Crystal, Theory, Remark, Phonon-limited resistivity at 295 K (along a) [μΩ cm], Phonon-limited resistivity at 295 K (along c) [μΩ cm], Phonon-limited resistivity at 295 K (from the conductivity's mean over directions) [μΩ cm], "Electron mean free path at 295 K, as ρλ over the phonon-limited resistivity [nm]"
EuGe2-type barium silicide, RPBE + Boltzmann transport with electron-phonon scattering, the same calculation in r2SCAN missed its lab check, 29.7, 50.9, 34.4, 8.17